{"formula": "PdNiGeSi(0 1 0) surface", "sg": "Pmc2_1", "case": "17.7-Å-thick slab", "xc": "PBE", "remark": "doubtful: it includes the strain energy of another functional's geometry", "surface energy [J/m²]": 1.4}
{"formula": "Pd2SeTe", "sg": "P-6m2", "case": "(11-20) surface, 6.1 Å film", "xc": "SevenNet-l3i5 (machine-learned potential)", "surface energy [J/m²]": 0.3}
{"formula": "orthorhombic NiGe", "sg": "Pnma", "case": "(100) surface, 8.1 Å film", "xc": "PBE", "surface energy [J/m²]": 1.7}
{"formula": "ordered Cd0.2Hg0.4Zn0.4Te(0 1 0) surface", "sg": "Cm", "case": "8.8-Å-thick slab", "xc": "LDA", "surface energy [J/m²]": 0.3}
{"formula": "ordered In0.25Ga0.25Al0.5P(0 1 0) surface", "sg": "Cm", "case": "9.8-Å-thick slab", "xc": "r2SCAN", "remark": "doubtful: it includes the strain energy of another functional's geometry", "surface energy [J/m²]": 0.9}
{"formula": "ordered AlP0.5Sb0.5(11-20) surface", "sg": "P3m1", "case": "8.2-Å-thick slab", "xc": "MACE-MPA-0+D3(BJ) (machine-learned potential)", "surface energy [J/m²]": 0.7}
{"formula": "Au3CuSn4(1 0 0) surface", "sg": "C2/m", "case": "5.5-Å-thick slab", "xc": "MACE-MPA-0 (machine-learned potential)", "surface energy [J/m²]": 0.7}
{"formula": "ordered Mg0.5Cd0.5Te(11-20) surface", "sg": "R3m", "case": "13.9-Å-thick slab", "xc": "PBE", "surface energy [J/m²]": 0.3}
{"formula": "marcasite FeTe2", "sg": "Pnnm", "case": "(010) surface, 12.3 Å film", "xc": "PET-OMat-S (machine-learned potential)", "surface energy [J/m²]": 0.7}
{"formula": "Ru3Ir(1 0 0) surface", "sg": "Imm2", "case": "8.1-Å-thick slab", "xc": "PBE", "remark": "doubtful: it includes the strain energy of another functional's geometry", "surface energy [J/m²]": 3.5}
{"formula": "RbScO2(11-20) surface", "sg": "P6_3/mmc", "case": "8.2-Å-thick slab", "xc": "PBE", "surface energy [J/m²]": 0.6}
{"formula": "TaMo2", "sg": "Fmmm", "case": "(100) surface, 9.5 Å film", "xc": "MACE-MPA-0 (machine-learned potential)", "surface energy [J/m²]": 3.4}